Computed values

At the DFT (r2SCAN) level, the hafnium chromium carbide HfCr$_4$C$_5$ (P6$_3$/mmc, no. 194) shows a net spin moment of 0.00 μB/atom. According to r²SCAN+rVV10, GeSb2Se7 (P-1) has a volume per atom of 29.4 Å^3/atom.